First-principles data

CuGaBr4 (space group C2/m), uniaxial strain ε = +1% along [010] by LDA (VWN) → computed VBM–CBM gap 0.24 eV
beta-germanium nitride (space group P6_3/m) by HSE06@PBE → computed Eg (direct) 3.855 eV